DFT results

(benzene)(1,3-cyclohexadiene)ruthenium adsorbed on amorphous SiO2 with 4.1 F per nm² (coverage 0.69 per nm², intact) was studied in r²SCAN+rVV10 (remark: one small patch, and a learned potential made the glass; the surface is metastable, as it has a lower form), where its deformation energy of the substrate equals 0.02 eV, its adsorbate contribution to the deformation energy equals 0.01 eV, its E_int between the deformed adsorbate and surface equals -0.70 eV and its E_ads,nl (nonlocal dispersion part of the adsorption energy) equals -0.56 eV.
Within r²SCAN+rVV10, H2O adsorbed on fluorinated α-Al2O3(0001), with 5.1 terminal F and 5.1 bridging F per nm² (coverage 0.73 per nm², intact) (remark: a bond of the surface opens) is found to have a deformation energy of the substrate of 0.90 eV, an adsorbate contribution to the deformation energy of 0.05 eV, an E_int between the deformed adsorbate and surface of -2.41 eV, an E_ads,nl (nonlocal dispersion part of the adsorption energy) of -0.13 eV, a change in zero-point vibrational energy on adsorption of 0.12 eV and an ω_max of the adsorbate (harmonic) of 3807 cm-1.
CH2 adsorbed on hydroxylated monoclinic HfO2(-111), with 2.3 terminal OH and 2.3 bridging OH per nm² (coverage 0.76 per nm², intact) was studied in r²SCAN+rVV10 (remark: at best metastable, as a reacted form is lower in r2SCAN+rVV10; a bond of the surface opens), where its deformation energy of the substrate equals 1.19 eV, its adsorbate contribution to the deformation energy equals 0.30 eV, its E_int between the deformed adsorbate and surface equals -4.11 eV, its E_ads,nl (nonlocal dispersion part of the adsorption energy) equals -0.15 eV, its change in zero-point vibrational energy on adsorption equals 0.26 eV and its ω_max of the adsorbate (harmonic) equals 3068 cm-1.
SiBr4 adsorbed on Si(100)-(2×1), with one H on each dimer atom (coverage 0.85 per nm², intact) was studied in r²SCAN+rVV10, where its deformation energy of the substrate equals 0.01 eV, its adsorbate contribution to the deformation energy equals 0.00 eV, its E_int between the deformed adsorbate and surface equals -0.37 eV, its E_ads,nl (nonlocal dispersion part of the adsorption energy) equals -0.30 eV, its change in zero-point vibrational energy on adsorption equals 0.01 eV and its ω_max of the adsorbate (harmonic) equals 487 cm-1.
MgCp2 adsorbed on bare anatase TiO2(101) (coverage 0.86 per nm², intact) was studied in r²SCAN+rVV10 (remark: partly dissociated, with a bond stretched by over 18%), where its deformation energy of the substrate equals 0.62 eV, its adsorbate contribution to the deformation energy equals 1.60 eV, its E_int between the deformed adsorbate and surface equals -3.47 eV and its E_ads,nl (nonlocal dispersion part of the adsorption energy) equals -0.61 eV.
Within r²SCAN+rVV10, the NO/β-Si3N4(0001) adsorption system with site densities of 6.0 per nm² for NH2 and 6.0 per nm² for NH (coverage 0.67 per nm², intact) is found to have a deformation energy of the substrate of 0.02 eV, an adsorbate contribution to the deformation energy of 0.01 eV, an E_int between the deformed adsorbate and surface of -0.25 eV, an E_ads,nl (nonlocal dispersion part of the adsorption energy) of -0.12 eV, a change in zero-point vibrational energy on adsorption of 0.03 eV and an ω_max of the adsorbate (harmonic) of 1843 cm-1.
BCl3 adsorbed on bare monoclinic ZrO2(-111) (coverage 0.75 per nm², intact) was studied in r²SCAN+rVV10, where its deformation energy of the substrate equals 1.19 eV, its adsorbate contribution to the deformation energy equals 2.36 eV, its E_int between the deformed adsorbate and surface equals -6.42 eV, its E_ads,nl (nonlocal dispersion part of the adsorption energy) equals -0.41 eV, its change in zero-point vibrational energy on adsorption equals 0.03 eV and its ω_max of the adsorbate (harmonic) equals 1178 cm-1.